Simulation summary

1. C diffusion away from the bulk at the Al-terminated Al₃Ti(110) surface, areal density 1.4 C atoms/nm², from the strongest binding site no more than 2.15 Å below the surface to the strongest one on it: r2SCAN+rVV10 + harmonic transition-state theory on rescaled rev-vdW-DF2 geometries and vibrations (remark: not checked against measurements) log10 k (k in s⁻¹) at 200 °C -4.4, log10 k (k in s⁻¹) at 300 °C -1.4, log10 k (k in s⁻¹) at 400 °C 0.8
2. the reaction SiH2Cl2* → SiH2Cl* + Cl* on Co/Si-terminated CoSi(100) precovered with 3.4 CH2CHCH2 per nm², 1.17 nm² cell: rev-vdW-DF2 (remark: not checked against measurements; the layer rearranges into a higher form than its reference, and a lower one may exist; an adsorbed state may be short-lived; it may split as it lands) reaction energy at infinite separation of the adsorbed species -0.48 eV
3. bare m-HfO₂(1̄11) surface, one impact of a neutral 50 eV Ar atom, incidence angle 55° to the normal, impact parameters 1.49 Å (O, 0.6 Å below the top) and 0.70 Å (Hf, 0.9 Å below the top), 0 K: r2SCAN molecular dynamics (remark: one trajectory, not a mean) final kinetic energy of the remaining atoms after 338 fs 9.53 eV, rise in the system's potential energy when the run ends at 338 fs 12.88 eV, heat carried away to the surrounding material via damping during the entire 338 fs simulation 11.20 eV
4. a-InGaO (In:Ga = 2:1), O atom (bonded to 3 In and 1 Ga; 3.21 Å from the defect) at an O vacancy (charge +2; the missing O was bonded to 3 In; nearest metals In at 2.2 Å, In at 2.3 Å, In at 2.5 Å, In at 3.4 Å and In at 3.4 Å): HSE06 on r2SCAN geometries (remark: such values missed their lab check; a learned potential made the glass) ¹⁷O quadrupolar coupling constant C_Q 2.18 MHz